Computed values

With r2SCAN on r2SCAN+rVV10 geometries, we obtain for an N atom (in C12H31MoN4; bonded to C and Mo; accepting an H bond from O; one of 2 alike) of reacted Mo(NtBu)2(NMe2)2 (turned into C12H31MoN4 (with H from the slab, on O)) on amorphous SiO<sub>2</sub> with 4.1 OH groups/nm² (surface coverage 0.34 nm⁻²) (remark: one small patch, and a learned potential made the glass; the surface is metastable, as it has a lower form; other products may be lower) a ground-state Bader charge of N of -1.16 e, an atoms-in-molecules (AIM) charge on N with the core vacancy present and its charge counted of -1.10 e, a gain in QTAIM electron population of the adsorbate due to the core hole (exaggerates the charge transfer) of 0.13 and a full span of initial-state N 1s XPS shifts within the set of like atoms (highest − lowest) of 0.18 eV.

Calculations on an N atom (bonded to O, and to 3 Ru of the surface) of intact adsorbed NO on Ru(0001), with a full layer of H in fcc hollows (coverage 0.99 per nm²) with r2SCAN on r2SCAN+rVV10 geometries (remark: a bond of the surface opens) yield a ground-state Bader charge of N of -0.09 e, an atoms-in-molecules (AIM) charge on N with the core vacancy present and its charge counted of -0.45 e and a gain in QTAIM electron population of the adsorbate due to the core hole (exaggerates the charge transfer) of 1.09.

With r2SCAN on r2SCAN+rVV10 geometries, we obtain for an N atom (bonded to 2 C and Al; accepting an H bond from N; one of 3 alike) of intact adsorbed Al(NMe2)3 on β-Si<sub>3</sub>N<sub>4</sub> (0001) with surface densities of 6.0 nm⁻² for NH<sub>2</sub> and 6.0 nm⁻² for NH (surface coverage 0.67 nm⁻²) a ground-state Bader charge of N of -1.46 e, an atoms-in-molecules (AIM) charge on N with the core vacancy present and its charge counted of -1.29 e, a gain in QTAIM electron population of the adsorbate due to the core hole (exaggerates the charge transfer) of 0.10 and a full span of initial-state N 1s XPS shifts within the set of like atoms (highest − lowest) of 0.28 eV.

Calculations on an N atom (in C6H18HfN3; bonded to 2 C and Hf) of the adsorbed product of the step Hf(NMe2)4 → Hf(NMe2)3* + NMe2* on clean AlN(10-10) (surface coverage 1.08 nm⁻²) with r2SCAN on r2SCAN+rVV10 geometries (remark: the product may have lower forms) yield a ground-state Bader charge of N of -1.28 e, an atoms-in-molecules (AIM) charge on N with the core vacancy present and its charge counted of -1.20 e and a gain in QTAIM electron population of the adsorbate due to the core hole (exaggerates the charge transfer) of 0.27.

With r2SCAN on r2SCAN+rVV10 geometries, we obtain for an N atom (bonded to 2 C and Zr, and to Hf of the surface) of intact adsorbed ZrCp(NMe2)3 on amorphous HfO2 with 6.7 OH per nm² (coverage 0.84 per nm²) (remark: one small patch, and a learned potential made the glass; a bond of the surface opens) a ground-state Bader charge of N of -1.27 e, an atoms-in-molecules (AIM) charge on N with the core vacancy present and its charge counted of -1.20 e and a gain in QTAIM electron population of the adsorbate due to the core hole (exaggerates the charge transfer) of 0.16.

Calculations on an N atom (bonded to O, and to Ru of the surface) of intact adsorbed NO on clean RuAl(110) (surface coverage 1.00 nm⁻²) with r2SCAN on r2SCAN+rVV10 geometries (remark: at best metastable, as a reacted form is lower) yield a ground-state Bader charge of N of 0.15 e, an atoms-in-molecules (AIM) charge on N with the core vacancy present and its charge counted of -0.35 e and a gain in QTAIM electron population of the adsorbate due to the core hole (exaggerates the charge transfer) of 1.09.

With r2SCAN on r2SCAN+rVV10 geometries, we obtain for an N atom (bonded to 3 H, and to Zn of the surface; donating an H bond to O) of intact adsorbed NH3 on bare amorphous InGaZnO4 (coverage 0.86 per nm²) (remark: one small patch, and a learned potential made the glass) a ground-state Bader charge of N of -1.29 e, an atoms-in-molecules (AIM) charge on N with the core vacancy present and its charge counted of -1.26 e and a gain in QTAIM electron population of the adsorbate due to the core hole (exaggerates the charge transfer) of 0.23.

With r2SCAN on r2SCAN+rVV10 geometries, we obtain for an N atom (in C5H16NSi, which has no bond to the surface; bonded to H, 2 C and Si; donating an H bond to O) of reacted SiMe3(NMe2) (turned into C5H16NSi (with H from the slab, with no bond to the surface)) on hydroxylated anatase TiO2(001), with 4.7 terminal OH per nm² (coverage 0.78 per nm²) (remark: the real surface's full reconstruction is left out; other products may be lower) a ground-state Bader charge of N of -1.46 e, an atoms-in-molecules (AIM) charge on N with the core vacancy present and its charge counted of -1.33 e and a gain in QTAIM electron population of the adsorbate due to the core hole (exaggerates the charge transfer) of 0.11.